We ran r²SCAN on CsK3H4S2Se2 [P1] and found that its K–neighbour distance averaged over the 10 closest atoms is 3.357 Å.